formula & symmetry & theory & result \\
\hline
Ga2InSb3 & Cc, #9 & r2SCAN+rVV10 & elastic constant C44 26.7 GPa; elastic constant C55 26.3 GPa; elastic constant C66 32.4 GPa; elastic constant C15 8.5 GPa; elastic constant C25 -8.2 GPa; elastic constant C35 0.1 GPa \\
GaPS2Se2 & P1, #1 & r2SCAN+rVV10 & elastic constant C11 49.7 GPa; elastic constant C12 3.2 GPa; elastic constant C13 27.5 GPa; elastic constant C22 48.8 GPa; elastic constant C23 28.3 GPa; elastic constant C33 48.6 GPa \\
CaO6SrTi2 & Pmc21, #26 & r2SCAN & elastic constant C44 59.0 GPa; elastic constant C55 111 GPa; elastic constant C66 112 GPa \\
O14Rb2Te2U3 & P-1, #2 & r2SCAN & elastic constant C24 12.8 GPa; elastic constant C25 3.1 GPa; elastic constant C26 -1.8 GPa; elastic constant C34 17.2 GPa; elastic constant C35 0.7 GPa; elastic constant C36 8.2 GPa \\